{"compound": "rhombohedral boron nitride", "system": "2D form, 3-layer", "method": "vdW-DF2", "remark": "doubtful", "ionization potential [eV]": 5.88}
{"compound": "4H-ZnS", "space_group": "P63mc", "system": "(11-20) surface, 7.6 Å film", "experiment": "ZnS (phase not stated): ionisation energy = 7.6 eV", "method": "DFT (PBEsol)", "ionization potential [eV]": 6.17}
{"compound": "(0 1 0) Be4Mg2P3N surface", "space_group": "Cm", "system": "7.0 Å slab", "method": "HSE06@PBE", "ionization potential [eV]": 5.24}
{"compound": "(0 1 0) GeSiO4 surface", "space_group": "Cmmm", "system": "9.3 Å slab", "method": "PBE+D3", "ionization potential [eV]": 7.53}